formula & space group & method & remark & result \\
\hline
Gd₂W₄O₁₅ & P2₁/c & r2SCAN meta-GGA & the magnetic order is undecided & maximum on-site magnetic moment 6.87 Bohr magnetons; magnetization 0.00 T; energy change from FM to the most stable non-FM ordering 0.0 meV per magnetic atom \\
HfMn₂FeCo₄ & P4/mmm & r2SCAN meta-GGA & - & maximum on-site magnetic moment 3.36 Bohr magnetons; magnetization 1.64 T; abs(P(EF)) 69 %; energy change from FM to the most stable non-FM ordering 82 meV per magnetic atom \\
Bi₄Ni₄O₁₁ & Pnma & r2SCAN+U & - & maximum on-site magnetic moment 1.67 Bohr magnetons; magnetization 0.00 T; energy change from FM to the most stable non-FM ordering -14.3 meV per magnetic atom \\
RbCrTiV₂O₈ & P-1 & r2SCAN+U & - & maximum on-site magnetic moment 2.40 Bohr magnetons; magnetization 0.39 T; energy change from FM to the most stable non-FM ordering 2 meV per magnetic atom \\
YMnTe₄ & P4/nmm & r2SCAN+rVV10 & - & maximum on-site magnetic moment 4.18 Bohr magnetons; magnetization 0.00 T; abs(P(EF)) 0.00 %; energy change from FM to the most stable non-FM ordering -396 meV per magnetic atom \\
CrHfSbO₆ & Pnc2 & r2SCAN+U & - & maximum on-site magnetic moment 2.45 Bohr magnetons; magnetization 0.00 T; energy change from FM to the most stable non-FM ordering -3 meV per magnetic atom \\
FeCo₄Ga & C2/m & r2SCAN meta-GGA & - & maximum on-site magnetic moment 3.01 Bohr magnetons; magnetization 1.67 T; abs(P(EF)) 57 %; energy change from FM to the most stable non-FM ordering 52 meV per magnetic atom \\
TaMn2 & P63/mmc & r2SCAN meta-GGA & - & maximum on-site magnetic moment 2.76 Bohr magnetons; magnetization 0.00 T; abs(P(EF)) 0.00 %; energy change from FM to the most stable non-FM ordering -90 meV per magnetic atom \\
SrMn₄Be₁₀As₁₀ & C2/m & r2SCAN meta-GGA & - & maximum on-site magnetic moment 4.39 Bohr magnetons; magnetization 0.00 T; energy change from FM to the most stable non-FM ordering -34 meV per magnetic atom \\
Ca₃YbVO₅ & Cm & r2SCAN+U & - & maximum on-site magnetic moment 2.26 Bohr magnetons; magnetization 0.00 T; energy change from FM to the most stable non-FM ordering -11 meV per magnetic atom \\
Ho₃OsO₇ & C222₁ & r2SCAN meta-GGA & 4f moments left out & maximum on-site magnetic moment 1.34 Bohr magnetons; magnetization 0.00 T; energy change from FM to the most stable non-FM ordering -41 meV per magnetic atom \\
Cr₃CN₂ & P-62m & r2SCAN meta-GGA & - & maximum on-site magnetic moment 0.48 Bohr magnetons; magnetization 0.31 T; abs(P(EF)) 30 %; energy change from FM to the most stable non-FM ordering 5.8 meV per magnetic atom \\